Computed values

an additional H2O unit in noncrystalline InGaZnO4 (present as the molecule or as two hydroxyl species) (at a site beside a void where it rests at charge 0 as two hydroxyls, with O bonded to Zn at 1.92 Å, In at 2.11 Å, Zn at 2.24 Å, and O bonded to Ga at 1.96 Å, Zn at 2.17 Å, Ga at 2.20 Å) was studied in HSE06 hybrid DFT (remark: a learned potential made the glass; not checked against measurements, and a related check on crystals missed; one site in one model), where its relative energy of the two-OH form (intact molecule taken as zero) equals -0.47 eV.

Within optB88-vdW//r2SCAN+rVV10, the reaction HBpin → B(pin)* + H* (HBpin = pinacolborane) on amorphous Al2O3 surface with an OH density of 7.2 nm⁻² (1.11 nm² supercell) (remark: r2SCAN+rVV10 missed its lab check on barriers; includes a surface proton's move; one patch of a glass that a learned potential made; the slab has a lower form) is found to have an activation barrier relative to the adsorbed state of 0.72 eV.

Within RPBE//rev-vdW-DF2, adsorbed Ni(PF3) on Al/Ni-terminated NiAl(110) (remark: the same calculation in rev-vdW-DF2 missed its lab check) is found to have a ΔE_f [Ni(s), HF(g), PH3(g), H2(g) reference] of -1.14 eV.

Within PBE0-D3(BJ)//ωB97X-D3(BJ), the gas-phase dissociative electron attachment e⁻ + TiCl2(OEt) → TiCl(OEt)⁻ + Cl (remark: not checked against measurements) is found to have a thermochemical onset at 0 K of 4.00 eV.

V_O in a-In-Ga-O (In:Ga = 3:1) (N = 180 atoms, sample 6) was studied in HSE06 (relaxed in HSE06) + transition-state theory with r2SCAN prefactors (remark: a learned potential made the glass; not checked against measurements; corrected for the glass's own relaxation), where its log10 of the defect diffusion coefficient in cm²/s for charge state +2 at 100 °C equals -17.8, its log10 of the defect diffusion coefficient in cm²/s for charge state +2 at 200 °C equals -14.2, its log10 of the defect diffusion coefficient in cm²/s for charge state +2 at 300 °C equals -11.8 and its log10 of the defect diffusion coefficient in cm²/s for charge state +2 at 400 °C equals -10.1.

Ta substituting for Zn in wurtzite zinc oxide [P63mc, #186] (charge state +3, free-carrier scattering neglected, defect concentration 1 × 10²⁰ cm⁻³, directionally averaged) was studied in HSE06 (partly with r2SCAN force constants) + T-matrix and Boltzmann transport (remark: the same calculation in r2SCAN missed its lab check on dopants that give free carriers; the defect's scattering is probably a little low), where its 200 K lattice thermal conductivity equals 30.5 W/(m·K), its 400 K lattice thermal conductivity equals 18.0 W/(m·K) and its 600 K lattice thermal conductivity equals 12.9 W/(m·K).

adsorbed Hf(HBr)NBr3 on Hf/N-terminated HfN(100) was studied in r2SCAN+rVV10//rev-vdW-DF2 (remark: the same calculation in rev-vdW-DF2 missed its lab check; the program warned about an electronic state), where its ΔE_f [Hf(s), HBr(g), NH3(g), H2(g) reference] equals -9.92 eV.

Within r2SCAN-D4//ωB97X-D3(BJ), the gas-phase ion-pair formation e⁻ + Si(allyl)H3 → SiH3⁻ + allyl⁺ + e⁻ (remark: not checked against measurements) is found to have a thermochemical onset at 0 K of 9.70 eV.

Within RPBE//rev-vdW-DF2, the reaction MoH(Cp)* → Mo(Cp)* + H* on Si-terminated tetragonal MoSi2(112) (remark: this method puts whole depositions too far uphill) is found to have a reaction energy with each species adsorbed separately of -0.92 eV.

A C atom (bonded to 3 H and C) of gaseous dicarbonyl(cyclopentadienyl)(ethyl)ruthenium (RuCpEt(CO)2) (molecule in vacuo) was studied in RPBE ΔSCF on r2SCAN+rVV10 geometries (remark: its lab check passed, but lacked some of these elements), where its C 1s XPS binding energy on the vacuum scale with single-line experimental calibration equals 290.07 eV and its ΔE_B(C 1s) relative to C bound to 4 H in CH4(g) equals -0.77 eV.

An O atom (bonded to 3 Ga at 1.85 to 2.00 Å) in amorphous Ga-Zn mixed oxide with a molar Ga-to-Zn ratio of 2:1 (quenched sample no. 2, free of defects) was studied in r2SCAN with semicore states (remark: such values missed their lab check; a learned potential made the glass), where its NQCC C_Q for ¹⁷O equals 4.83 MHz.

Within HSE06 on r2SCAN geometries, an In atom (neighbours O at 2.07, 2.14, 2.19, 2.23, 2.25 and 2.51 Å; nearest metal Ga at 2.98 Å; 4.07 Å from the defect) at an O vacancy (charge +1; the missing O was bonded to 1 In and 2 Ga; nearest metals Ga at 1.7 Å, Ga at 2.0 Å, In at 2.3 Å, In at 3.5 Å and In at 3.5 Å) in amorphous In-Ga mixed oxide with a molar In-to-Ga ratio of 1:1 (remark: a learned potential made the glass; this form is never the stable one in HSE06) is found to have a N_s↑ − N_s↓ in the atom's PAW sphere of 0.004 electrons, a p-projected spin density integrated over the atomic PAW sphere of 0.002 electrons and a d-projected spin population within the atomic PAW sphere of 0.001 electrons.

Within r2SCAN with semicore states, an O atom (bonded to 3 In and 1 Zn at 2.08 to 2.26 Å) in amorphous In-Ga-Zn oxide (In:Ga:Zn = 3:1:2) (defect-free, quenched sample 3) (remark: such values missed their lab check; a learned potential made the glass) is found to have a NQCC C_Q for ¹⁷O of -2.73 MHz.

Within HISS, interstitial Au in alpha-quartz silica [P3221, #154] (N↑ − N↓ equivalent to 0 μB at q = +1 and 1 μB at q = 0) (remark: one charge is never the lowest (negative U); such barriers missed their lab check, and real ones can be far lower) is found to have an E_b (Marcus), electron capture, q = +1 of 0.12 eV and a nonradiative hole capture barrier in the Marcus approximation, charge state 0 before capture of 2.14 eV.

Ba substituting for Ga in wurtzite gallium nitride [P63mc, #186] was studied in r2SCAN meta-GGA, where its Bader charge of the Ba atom in charge state 0 equals 1.35 e and its Bader charge of the Ba atom in charge state -1 equals 1.29 e.

Within r2SCAN+rVV10, a free-standing (001) film of 6 cation layers cut from antipolar orthorhombic (Pbca) HfO2 (indexed on a 10.0 × 5.2 × 5.0 Å cell, with 2 × (O replaced by 2 F) on each face per 52 Å² cell) (remark: not checked against measurements) is found to have an interlayer separation Δz between cation planes 1 and 2 (plane 1 at the surface, two-face average) of 2.365 Å, an interlayer separation Δz between cation planes 2 and 3 (plane 1 at the surface, two-face average) of 2.556 Å and an interlayer separation Δz between cation planes 3 and 4 (plane 1 at the surface, two-face average) of 2.514 Å.